[LAK on r2SCAN geometries] InGaZnO4 in the amorphous state, O atom (bonded to 1 In, 1 Ga and 1 Zn; 2.81 Å from the defect) at interstitial H (charge -1; as a hydroxyl; nearest metals Zn at 2.5 Å, Zn at 2.5 Å, Ga at 2.7 Å, In at 2.9 Å and Ga at 3.0 Å) (remark: such values missed their lab check; a learned potential made the glass; it may ionize in a larger cell; metals trap two of the electrons, and in HSE06 such forms are almost never as stable as charge +1): quadrupole coupling C_Q of ¹⁷O = 4.45 MHz
[rev-vdW-DF2//r2SCAN+rVV10] α-cristobalite SiO2(101) with 4.9 Si-H per nm², etch step (*O)3SiH + HCl(g) → (*O)2SiHCl + *OH (HCl breaking the Si-O back bond), 1.63 nm² cell (remark: r2SCAN+rVV10 missed its lab check on barriers): activation barrier (from the adsorbed state) = 1.25 eV, transition-state energy (relative to the separated reactants) = 1.00 eV, reverse barrier = 0.28 eV, overall barrier (largest rise from any state to a later one) = 1.25 eV
[r2SCAN+rVV10//rev-vdW-DF2] reaction Ru(tmm)(CO)3* → Ru(tmm)(CO)2* + CO* on Ru(10-15), tmm: trimethylenemethane (remark: this method puts whole depositions too far uphill): reaction energy (each species adsorbed separately) = -1.14 eV
[rev-vdW-DF2] C adsorbed on Al/Co-terminated CoAl(110), 1.5 C atoms/nm², most stable site: largest displacement of a host atom = 0.27 Å, strain energy of the host lattice = 0.47 eV